Simulation summary

Task: estimate the rev-vdW-DF2 result for Al2NbTa2W3 (space group C2, #5) (remark: doubtful: it includes the strain energy of another functional's geometry).
Answer: formation energy referenced to the R32 phases of Ta3W3Al2 and Nb3W3Al2 0.403 meV atom⁻¹